DFT results

With r2SCAN+U, we obtain for weberite Na2NiFeF7 a V_zz at the Ni nucleus of -2.71 ×10²¹ V/m², a (V_xx − V_yy)/V_zz at the Ni site of 0.05, a Ni quadrupolar coupling constant C_Q (absolute value) of 10.6 MHz, a highest pure quadrupole resonance frequency of nickel of 5.31 MHz, a V_zz at the Fe nucleus of 3.18 ×10²¹ V/m² and a (V_xx − V_yy)/V_zz at the Fe site of 0.33.

With r2SCAN+rVV10, we obtain for TlNbOCl4 [C2, No. 5] a V_zz at the O nucleus of -1.77 ×10²¹ V/m², a (V_xx − V_yy)/V_zz at the O site of 0.23, an O quadrupolar coupling constant C_Q (absolute value) of 1.09 MHz and a highest pure quadrupole resonance frequency of oxygen of 0.325 MHz.

Calculations on BiSn3Se6 [P2_1/m, No. 11] with r2SCAN+rVV10 yield a V_zz at the Bi nucleus of -11.1 ×10²¹ V/m², a (V_xx − V_yy)/V_zz at the Bi site of 0.40, a Bi quadrupolar coupling constant C_Q (absolute value) of 113 MHz and a highest pure quadrupole resonance frequency of bismuth of 18.6 MHz.

Calculations on Ca3Ag2Sn [P4/mmm] with r2SCAN yield a V_zz at the Ag nucleus of 3.24 ×10²¹ V/m², a (V_xx − V_yy)/V_zz at the Ag site of 0.00, a V_zz at the Sn nucleus of -16.2 ×10²¹ V/m² and a (V_xx − V_yy)/V_zz at the Sn site of 0.00.

Calculations on Co3Al [Pm-3m, No. 221] with r2SCAN yield a V_zz at the Co nucleus of 3.11 ×10²¹ V/m², a (V_xx − V_yy)/V_zz at the Co site of 0.00, a Co quadrupolar coupling constant C_Q (absolute value) of 31.5 MHz, a highest pure quadrupole resonance frequency of cobalt of 6.76 MHz and a V_zz at the Al nucleus of 0.00 ×10²¹ V/m².

With r2SCAN, we obtain for Li10PbSi2O10 [C2/m, No. 12] a V_zz at the Pb nucleus of -46.4 ×10²¹ V/m² and a (V_xx − V_yy)/V_zz at the Pb site of 0.53.

Calculations on BaNi3Zn2 [P6/mmm, No. 191] with r2SCAN yield a V_zz at the Ba nucleus of 13.1 ×10²¹ V/m², a (V_xx − V_yy)/V_zz at the Ba site of 0.00, a Ba quadrupolar coupling constant C_Q (absolute value) of 74.6 MHz, a highest pure quadrupole resonance frequency of barium of 37.3 MHz, a V_zz at the Ni nucleus of -2.39 ×10²¹ V/m² and a (V_xx − V_yy)/V_zz at the Ni site of 0.18.

With r2SCAN, we obtain for KAgPO4 [Pna2_1, No. 33] a V_zz at the P nucleus of 3.60 ×10²¹ V/m² and a (V_xx − V_yy)/V_zz at the P site of 0.72.